First-principles data

* SbIn3S6 in P21/m: PET-OMAD-S (machine-learned potential) ΔE_f -0.50 eV/atom
* ordered In₀.₅Ga₀.₅S₀.₅Te₀.₅ in #6, neutral In vacancy (V_{In}) (next to 1 In and 3 Te), 32-atom simulation cell, with respect to the elemental phases: GGA-PBEsol E_f 2.20 eV
* Nb₃Au in #123, (110) surface plane, film 7.1 angstroms in thickness: PET-OMAD-S (machine-learned potential) surface formation energy 2.02 J/m2
* Zn₃Al in #123, (110) surface plane, film 9.8 angstroms in thickness: r2SCAN+D3(BJ) (remark: doubtful) work function Φ 4.58 eV
* tetragonal LaVO4 in I41/amd, Ti substituting for V, 1 in 6: DSH theoretical electronic gap between occupied and empty levels 0.000 eV, total spin magnetic moment of the cell 1 Bohr magnetons, max. atomic spin moment m_s 0.241 Bohr magnetons
* Li2HgHF6 in C2/m: PET-MAD-S 1.6 (machine-learned potential) (remark: without LO-TO splitting) maximum zone-center phonon frequency (no LO-TO splitting) 1461 cm⁻¹
* BSe (boron monoselenide) in #164: HSE06+D3 theoretical E_gap 2.91 eV
* ordered Y₂HfAs₀.₅P₂.₅ in #12: BEEF-vdW ΔE_f -1.49 eV/atom
* Li₂CuPS₄ in #39: PET-OMat-S+D3(BJ) (machine-learned potential) bulk modulus B 52 GPa
* Sc₃Rh₂Al in #123, (101) surface plane, film 12.3 angstroms in thickness: rev-vdW-DF2 (remark: doubtful: it includes the strain energy of another functional's geometry) surface formation energy 2.02 J/m2
* W₃Au in #223: PET-OMAD-S (machine-learned potential) average volume per atom 15.8 Å^3/atom
* γ′-TiCo₃, Re atom occupying a Co lattice site (Re_{Co}), dopant: Re, 16.7%: LDA mean density of states in a window of roughly ±0.4 eV centred on E_F 1.266 states/eV per atom, total spin magnetic moment of the cell 0.000 Bohr magnetons, max. atomic spin moment m_s 0.000 Bohr magnetons